Mn5Si3-type Si3Zr5 by PBE => theoretical density 5.802 g/cm^3, avg. NN distance rNN 2.751 angstrom, lattice parameter a 7.999 angstrom, lattice parameter c 5.582 angstrom, mean first-shell distance at the Zr site 3.128 angstrom [experiment: density = 5.99 g/cm³, a = 7.87, c = 5.54 Å (Mn5Si3 type)]
cubic Al-Fe compound Al3Fe in #221, -3.6% biaxial strain in the (110) plane by PBE (remark: doubtful) => theoretical density 4.331 g/cm^3, avg. NN distance rNN 2.587 angstrom, shortest Fe–neighbor distance in the first coordination shell 2.587 angstrom, d_max from Fe to its first coordination shell 2.770 angstrom, strain along the (110) plane normal 3.228 % [experiment: unstrained Al3Fe (C2/m): density = 3.896 g/cm³]